Simulation summary

orthorhombic Ba3SiO (Imma), neutral O vacancy, supercell of 30 atoms by DFT-r2SCAN -> average outward displacement of the defect's nearest neighbors 0.124 angstrom, largest atomic shift in the host crystal 0.162 angstrom
monoclinic Y4Sc2O9 (C2/m), neutral O vacancy (next to 3 Sc and 1 Y), supercell of 30 atoms by DFT-HSE06 -> average outward displacement of the defect's nearest neighbors 0.000 angstrom, largest atomic shift in the host crystal 0.113 angstrom